Compound  Symmetry  Functional  Volume [Å³/atom]
Ba2In6Cd  No. 164  MACE-MPA-0 (machine-learned potential)  30.5